First-principles data

formula	symmetry	system	theory	remark	result
Nb(CH3)3 adsorbed on the Si-terminated NbSi2(10-12) surface	-	-	RPBE//rev-vdW-DF2	the same calculation in rev-vdW-DF2 missed its lab check; the surface itself rearranges	formation energy referenced to solid Nb and gas-phase CH4 and H2 2.45 eV
zincblende zinc selenide	-	point defect As_i	DFT-HSE06	a lower state may be missing; the guest may have taken a host atom's site; a further charge may be stable; this method missed its lab check	highest stable charge state 3 e
isolated Al adatom on tetragonal D0_22 Al3Ti(110) with Al termination	-	ideal surface with the energetically preferred termination	RPBE	the same calculation in r2SCAN missed its lab check on pure metals' adatoms; uses lower magnetic states in which it wasn't relaxed	migration energy along [-110] 0.53 eV; sum of formation and migration energies for diffusion along [-110], stoichiometric composition at 300 °C 0.73 eV; migration energy perpendicular to [-110] 0.90 eV; activation energy Q for diffusion transverse to [-110], formation plus migration, at exact stoichiometry and 300 °C 1.10 eV
the gas-phase dissociative ionization e⁻ + HfBr(NMe2) → HfBr⁺ + NMe2 + 2 e⁻	-	-	B2GP-PLYP-D3(BJ)//ωB97X-D3(BJ)	not checked against measurements; the spin-orbit correction may lower a closed shell slightly too much	thermochemical threshold at 0 K 11.16 eV
adsorbate-free Ir (111) facet	-	Si atom (in C2H6ClSi; bonded to 2 C and Cl, and to Ir of the surface) of reacted SiMe2Cl2 (split into C2H6ClSi (on Ir) and Cl (on Ir)), coverage = 0.98/nm2	r²SCAN ΔSCF on r²SCAN+rVV10 geometries	its lab check passed, but had no case like this; other products may be lower	Fermi-referenced Si 2p3/2 XPS binding energy calibrated to a single measured peak 99.98 eV
amorphous Al2O3 with 7.2 OH per nm²	-	reaction [C6H4N3]* + Mo(CO)6 → [C6H4N3]Mo(CO)5* + CO at a full inhibitor layer of benzotriazole (bound by benzotriazole + OH* → C6H4N3* + H2O; 3.6 per nm²), 1.11 nm² cell	ωB97M-V//r²SCAN+rVV10	not checked against measurements; one patch of a glass that a learned potential made; the slab has a lower form	ETS relative to the separated reactants 0.94 eV; ΔE‡ (from the adsorbed state) 1.61 eV; reaction energy to the adsorbed products, relative to the separated reactants -0.05 eV; ΔEr for non-interacting reactants going to non-interacting products 0.16 eV
Cl-precovered Rh(111) (7.0 Cl per nm²) with adsorbed BH2	-	surface cell area 1.01 nm²	r²SCAN+rVV10//rev-vdW-DF2	the same calculation in rev-vdW-DF2 missed its lab check on clean surfaces; the slab's lower magnetic state isn't used	formation energy ΔEf with respect to gaseous BH3 and H2 -1.68 eV; change in adsorption energy relative to the clean surface (positive = weaker binding) 0.85 eV
gaseous GaH3⁺	-	doublet, in loosely held pieces, cation of: gallium trihydride	ωB97X-D3(BJ)	-	shortest Ga–H interatomic distance 1.524 Å
InGaZnO4:Al (R3m, 11.1% substitution on the Zn site, [Al] = 1.4×10²¹ cm⁻³)	-	crystal with separate Ga and Zn layers, neutral dopants in a periodic supercell, undoped r2SCAN lattice parameters, without SOC	TASK on r²SCAN geometries	the same calculation in HSE06 missed its lab check	m*_opt ∥ c (undoped host, rigid bands, same n) 0.557 m₀; m*_opt ⊥ c (undoped host, rigid bands, same n) 0.444 m₀
O segregated to the coincidence interface between Mo(110) and Ti(0001)	-	area per solute 1.05 nm², surface cell ratio 15:14, relative rotation 0.4°, residual Ti strain 1.4% / -0.6%	RPBE	not checked against measurements; an idealized interface, with no sites tried inside the Ti; the partner has distorted; a lower, rearranged form isn't counted	solute binding energy at the most stable site relative to an interstitial site in bulk Mo, negative if bound -4.32 eV
a-In–Ga–Zn–O with cation ratio In:Ga:Zn = 5:1:6	-	O atom (bonded to 1 In, 1 Ga and 1 Zn; 3.16 Å from the defect) at an O vacancy (charge +2; the missing O was bonded to 2 In and 1 Ga; nearest metals In at 2.2 Å, Ga at 2.5 Å, Zn at 3.2 Å, Zn at 3.3 Å and In at 3.3 Å)	HSE06 on r²SCAN geometries	such values missed their lab check; a learned potential made the glass; includes a lasting rearrangement of the glass	electric quadrupole coupling constant C_Q of the O-17 nucleus 4.48 MHz
As substituting for Si at the Σ13 (510)[001] symmetric tilt grain boundary in diamond-cubic Si	-	substituting for Si 3.5 Å from the boundary plane, charge 0, one solute atom per 1.51 nm²	DFT-r2SCAN	not checked against measurements; a carrier is delocalized, so it depends on the cell's size	E_seg relative to a substitutional site in bulk Si (negative if bound) -0.16 eV
gaseous WS⁻	-	quartet, anion of: tungsten monosulfide	ωB97X-D3(BJ)	a ground state's spin is unsure	Hirshfeld charge on W -0.47 e; Hirshfeld charge on S -0.53 e; unpaired spin population on tungsten from Hirshfeld analysis 2.97; unpaired spin population on sulfur from Hirshfeld analysis 0.03
bare Cu(111)	-	ordered monolayer of the carboxylic acid C12H22O2 (R-COOH → RCOO* + ½ H2, R = undec-10-enyl)	optB88-vdW on rev-vdW-DF2 geometries	not checked against measurements; a small difference, which magnifies errors	reaction energy ΔEr per molecule inserted into the monolayer (from 3.64 to 4.55 molecules/nm², negative if downhill) -2.0 eV; reaction energy ΔEr per molecule inserted into the monolayer (from 4.55 to 5.21 molecules/nm², negative if downhill) -1.9 eV
CaGe	Cmcm	r2SCAN structure, axes c < a < b	LAK	-	average Fermi velocity 5.28 ×10⁵ m/s
zincblende gallium antimonide	-	point defect P_Sb	r²SCAN+rVV10 with HSE06 band edges	-	sole stable charge state 0.00 e
a-SiO2 (4.1 OH/nm²)	-	reaction C3H9Si* + H2O → C3H10OSi + H* at a full inhibitor layer of (dimethylamino)trimethylsilane (bound by SiMe3(NMe2) + H* → SiC3H9* + C2H7N; 2.8 per nm²), supercell area 1.45 nm², p_gas = 10 Pa	transition-state theory on HSE06-D3(BJ)//r²SCAN+rVV10	r2SCAN+rVV10 missed its lab check on layers' densities and losses; one patch of a glass that a learned potential made; the slab has a lower form	Arrhenius parameter Ea for the rate constant from the adsorbed state at 250 °C 1.73 eV; log k (base 10, k in s⁻¹) for the surface reaction from the adsorbed state at 250 °C -5.2; log10(k_−1/s⁻¹) for the reverse step at 250 °C -1.8; log10 γ (γ = reaction probability per collision) at 250 °C -16.7
the gas-phase dissociative electron attachment e⁻ + TiCpH → TiCp + H⁻	-	-	PBE0-D3(BJ)//ωB97X-D3(BJ)	not checked against measurements; a ground state's spin is unsure	thermochemical threshold at 0 K 2.45 eV
ζ-niobium(V) oxide	-	point defect Sn_Nb	DFT-HSE06	-	d_min(Sn–O), q = +1 1.94 Å; Sn dopant offset from the lattice site at q = +1 0.21 Å; d_min(Sn–O), q = 0 2.00 Å; Sn dopant offset from the lattice site at q = 0 0.20 Å; d_min(Sn–O), q = -1 1.98 Å; Sn dopant offset from the lattice site at q = -1 0.12 Å
reaction MoCl5(AsH3)(g) → MoCl4(AsH3)(g) + Cl(g)	-	-	PBE0-D3(BJ)//ωB97X-D3(BJ)	not checked against measurements	BDE(0 K) 1.81 eV
bare (0001) face of ruthenium	-	reaction Mo(MeCp)(CO)2(NO) → Mo(MeCp)(CO)2* + NO* (Mo(MeCp)(CO)2(NO) = dicarbonyl(methylcyclopentadienyl)(nitrosyl)molybdenum), supercell area 1.01 nm², p_gas = 10 Pa	transition-state theory on rev-vdW-DF2//r²SCAN+rVV10	this method missed its lab check on sticking probabilities; with estimated vibrations	log k (base 10, k in s⁻¹) for the surface reaction from the adsorbed state at 250 °C 7.5
isolated neutral Ge–Bi atom pair	-	lowest-energy electronic solution found, vs. two non-interacting atoms	scalar-relativistic LDA	not checked against measurements; lacks spin-orbit coupling, which matters here	interatomic potential at 1.1 Å 138.0 eV; interatomic potential at 1.2 Å 87.16 eV; interatomic potential at 1.3 Å 55.32 eV; interatomic potential at 1.4 Å 34.89 eV; interatomic potential at 1.5 Å 21.52 eV; interatomic potential at 1.6 Å 12.64 eV
amorphous In-Zn oxide (In:Zn = 1:1)	-	O atom (bonded to 3 In and 1 Zn at 2.04 to 2.34 Å), defect-free, quenched sample 1	DFT-r2SCAN	such values missed their lab check; a learned potential made the glass	electric quadrupole coupling constant C_Q of the O-17 nucleus 3.95 MHz; EFG asymmetry parameter η 0.47
InGaZnO4 (amorphous, low density, 5.53 g/cm³)	-	O atom (bonded to 2 In, 1 Ga and 1 Zn; 3.28 Å from the defect) at an O vacancy holding one H (charge -1; as H on metal; the missing O was bonded to 3 In and 1 Ga; nearest metals Ga at 2.0 Å, In at 2.2 Å, In at 2.3 Å, In at 2.7 Å and In at 3.0 Å)	HSE06 on r²SCAN geometries	such values missed their lab check; a learned potential made the glass; metals trap two of the electrons, and in HSE06 such forms are almost never as stable as charge +1	electric quadrupole coupling constant C_Q of the O-17 nucleus 3.28 MHz